Q: What does GW (G0W0@PBEsol) give for Mg2SeTe [P3m1] (-1% biaxial strain in the (0001) plane)?
A: The calculated min. direct gap is 2.995 eV.

Q: What does HSE06 hybrid DFT give for Al$_4$N$_3$P [P$\bar{4}$3m]?
A: The calculated min. direct gap is 0.721 eV.